Within PET-OMat-S (machine-learned potential), hexagonal HfCuIn in P-62m is found to have a mean atomic volume of 18.3 A^3/atom.